Calculated properties

1. Au3SrSi2(100) [C2/m], 14.6 Å film: r2SCAN+D3(BJ)-ATM+SOC workfunction 3.8 eV
2. NaSrVF6 [P312], neutral H interstitial, 27-atom cell: PBE0 (remark: doubtful) calculated widest band gap in the vicinity of the Fermi level 2.832 eV